Calculated properties

- NaHF2(01-12) (R-3m)/Sc2O3(100) (Ia-3), fit 2: r2SCAN+rVV10 with HSE06 band edges hole barrier from NaHF2 into Sc2O3 -3.50 eV, electron barrier from Sc2O3 into NaHF2 0.223 eV
- P4/nmm LaOBr(001) on Fm-3m PbS(100): r2SCAN+rVV10 with HSE06 band edges hole barrier from LaOBr into PbS -3.44 eV, electron barrier from PbS into LaOBr 1.14 eV
- Fm-3m LiF(100) on Fm-3m HgF2(100): r2SCAN+rVV10 ideal work of separation 0.513 J/m², shortest film–substrate distance 1.95 Å, dipole-induced potential shift at the interface -1.11 eV
- cubic TaW3 (space group Fm-3m), (331) surface plane: r2SCAN surface energy γ 3.66 J/m²
- Fm-3m ScS(100) on F-43m AlSb(110): r2SCAN+rVV10 with HSE06 band edges (remark: this method failed a lab check: a barrier's change between two metals on one substrate) electron injection barrier 1.17 eV, hole injection barrier 0.380 eV
- NaBr(100) (Fm-3m)/Rb2HgO2(001) (I4/mmm): r2SCAN+rVV10 ideal work of separation 0.245 J/m², shortest film–substrate distance 3.41 Å, dipole-induced potential shift at the interface 1.19 eV
- MgCl2(0001) (P-3m1)/GeS(100) (Pnma): r2SCAN+rVV10 with HSE06 band edges hole barrier from MgCl2 into GeS -3.89 eV, electron barrier from GeS into MgCl2 1.42 eV
- trigonal Ca4BiSb3 (space group P3m1): r2SCAN E_f -1.06 eV atom⁻¹